compound, space group, functional, density [g/cm3], average nearest-neighbor distance [Å], a [Å], mean Pd-site bond distance (CN = 8) [Å]
cubic SnPd2Ag, "F-43m, no. 216", PBE, 10.55, 2.821, 6.515, 2.821